SrCa2LaRu (space group P4/mmm, tetragonal) by DFT-r2SCAN → d ln M/d ln V 4.39, modulus of hydrostatic compression 27.9 GPa
Li2SnF6 (space group P42/mnm) by DFT-r2SCAN → number of electrons in occupied 5s states per Sn atom 0.5, VBM-referenced center of mass of the occupied Sn 5s partial DOS -5.26 eV, number of electrons in occupied 5p states per Sn atom 0.7, VBM-referenced center of mass of the occupied Sn 5p partial DOS -2.97 eV, number of electrons in occupied 2p states per F atom 5.7, VBM-referenced center of mass of the occupied F 2p partial DOS -1.39 eV
AgP2 (space group P21/c) by DFT-r2SCAN → r²SCAN bandgap excluding SOC 0.81 eV
Ag2Cd3P10 (space group R3m, rhombohedral) by r2SCAN + SOC → r2SCAN Eg w/ SOC 1.18 eV
Ca2PdRuO6 (space group C2/m) by DFT-r2SCAN → Ca-3d N(EF) per eV per Ca atom 0.007, Pd-4d N(EF) per eV per Pd atom 0.27, Ru-4d N(EF) per eV per Ru atom 0.36, O-2p N(EF) per eV per O atom 0.069
Na6PoO5 (space group I4mm, tetragonal) by DFT-r2SCAN → electron eff. mass (ab plane) 6.4 m0, electron effective mass along c 0.39 m0
ordered PdSn0.75Ge0.25 (space group Pm, monoclinic), 119Sn Mössbauer spectrum by DFT-r2SCAN → mean IS (vs. CaSnO3 or SnO2) 1.95 mm/s
Al(HPO4)(H2PO4)·H2O (space group P21/c) by r2SCAN+rVV10 → calculated smallest valence-to-conduction band separation at the same k-point 6.44 eV
AuAl5Te8 (space group P-42m, tetragonal) by DFT-r2SCAN → r²SCAN bandgap excluding SOC 1.18 eV
LaPtCuIn5 (space group Imm2, orthorhombic) by DFT-r2SCAN → mean La Bader volume 25.2 Å^3, mean Pt Bader volume 25.6 Å^3, mean Cu Bader volume 17.9 Å^3, mean In Bader volume 22.5 Å^3
Sc2Ir2Ga3 (space group C2/m) by DFT-r2SCAN → K0 133 GPa
MgZr2Al (space group P4/mmm, tetragonal) by DFT-r2SCAN → mean atomic volume 21 Å^3/atom